Computed values

compound  case  functional  result
polar orthorhombic (Pca21) HfO2 with Ca on 3.12% of the cation sites and compensating vacancies on 1.56% of the O sites  (111) film at +3% biaxial strain, one quasi-random Hf31CaO63 cell  r²SCAN+rVV10  mean Bader net atomic charge on calcium 1.58 e; mean Bader net atomic charge on hafnium 2.73 e; mean Bader net atomic charge on oxygen -1.37 e
polar orthorhombic (Pca21) ZrO2 with Ca on 3.12% of the cation sites and compensating vacancies on 1.56% of the O sites  (111) film at -2% biaxial strain, one quasi-random Zr31CaO63 cell  r²SCAN+rVV10  mean Bader net atomic charge on calcium 1.58 e; mean Bader net atomic charge on zirconium 2.68 e; mean Bader net atomic charge on oxygen -1.34 e
monoclinic (P21/c) Hf0.5Zr0.5O2 with Ca on 3.12% of the cation sites and compensating vacancies on 1.56% of the O sites  clamped to the polar phase's (001) plane at -2% biaxial strain, in its own lowest orientation, one quasi-random Zr16Hf15CaO63 cell  r²SCAN+rVV10  mean Bader net atomic charge on calcium 1.56 e; mean Bader net atomic charge on hafnium 2.71 e; mean Bader net atomic charge on zirconium 2.67 e; mean Bader net atomic charge on oxygen -1.35 e